{"formula": "2H-germanium", "case": "uniaxial [11-20] strain of -2.25%", "xc": "DFT (PBEsol)", "minimum optical phonon frequency ω_min at the Γ point (imaginary modes negative) [cm^-1]": 45.92}
{"formula": "SbSe3", "sg": "No. 123", "case": "+3.6% shear, axes [001] and [100]", "xc": "PET-OMat-S (machine-learned potential)", "minimum optical phonon frequency ω_min at the Γ point (imaginary modes negative) [cm^-1]": 37.60}